DFT results

Task: estimate the r2SCAN result for the (001) surface of Na2CaP2O7 (P-1).
Answer: surface energy 0.53 J/m2

Task: estimate the HSE06 result for GeMn2S4 (I-4, #82).
Answer: calculated band gap 2.78 eV

Q: What does r2SCAN+rVV10 give for a (20-1)-oriented surface of indium telluride In5Te6 (C2/m, #12)?
A: The surface energy is 0.43 J/m2.

Q: What does r2SCAN give for LaNi2Pt3 (P6/mmm)?
A: The density is 13.84 g/cm³, the energy above competing phases is -15 meV/atom and the cohesive energy is 5.76 eV/atom.